Calculated properties

| formula | space group | case | method | remark | result |
|---|---|---|---|---|---|
| tetragonal AgHg₂AlS₄ | No. 121 | In_Hg, 1 in 8 | OFR2 | doubtful: it includes the strain energy of another functional's geometry | ΔE_sub -0.37 eV |
| Sn2GeTeSe3 | Cm | - | AM05 | doubtful: it includes the strain energy of another functional's geometry | heat of formation -0.26 eV atom⁻¹ |
| monoclinic dipotassium tetrabromozincate (K₂ZnBr₄) | No. 11 | V_Zn⁰, 28-atom cell, from the pure elements | hybrid DFT (HSE06) | doubtful: it includes the strain energy of another functional's geometry | formation energy E_f 4.70 eV |
| cubic Ca₃GaO | No. 221 | - | DFT (LDA) | - | density of states N(E) averaged over approximately E_F ± 0.4 eV 0.578 states/eV per atom |
| hexagonal ScAuGa | No. 187 | Cd_Ga, 1 in 12 | GAM | - | density of states N(E) averaged over approximately E_F ± 0.4 eV 0.609 states/eV per atom |
| hexagonal Y₃PtAl₃Ge₂ | No. 189 | (101̄0)-oriented surface, 12.0 Å film | r²SCAN+D3(BJ)+SOC | - | density of states N(E) averaged over approximately E_F ± 0.2 eV 0.207 states/eV per atom |
| rhombohedral ScIn₃GaN₅ | No. 160 | Sn_In (site 1 of 3), 1 in 9 | r²SCAN+rVV10 | doubtful: it includes the strain energy of another functional's geometry | ΔE_sub 0.55 eV |
| MnRhSb | F-43m | In substituting for Sb, 1 in 8 | DFT (r2SCAN) | - | ΔE_sub 0.87 eV |
| cubic HfZrMoZn | No. 216 | (110)-oriented surface, 9.3 Å film | optB86b-vdW | - | density of states N(E) averaged over approximately E_F ± 0.2 eV 0.923 states/eV per atom |
| Ga2AlInSe6 | Cm | - | rev-vdW-DF2 | - | heat of formation -0.61 eV atom⁻¹ |
| tetragonal PtNi₂Cu₃Al₆ | No. 99 | V_Al⁰ (site 1 of 6), 48-atom cell | hybrid DFT (HSE06) | - | density of states N(E) averaged over approximately E_F ± 0.4 eV 0.232 states/eV per atom |
| WAlO4 | C2/m | Re substituting for W, 1 in 6 | HISS | - | calculated largest E_g near the Fermi energy 2.733 eV; calculated highest occupied to lowest unoccupied eigenvalue gap 2.733 eV; net magnetic moment of the simulation cell (spin only) 1 μ_B; largest atomic spin magnetic moment 0.571 μ_B |
| HfCo4Zn8 | C2/m | neutral Co-on-Zn antisite (12-fold site), 26-atom cell, from the pure elements | DFT-PBEsol | - | formation energy E_f 0.00 eV |
| AgCdAlTe3 | Cm | (010) surface, 6.6 Å film | hybrid DFT (HSE06) | - | calculated bandgap energy 1.88 eV |
| monoclinic Pt₅Se₂S₂ | No. 7 | - | DFT (r2SCAN) | - | V/N 17.8 Å³/atom |
| Pt2NiGe4 | R-3m | neutral Pt vacancy, 28-atom cell, from the pure elements | r²SCAN+rVV10 | - | formation energy E_f 1.78 eV |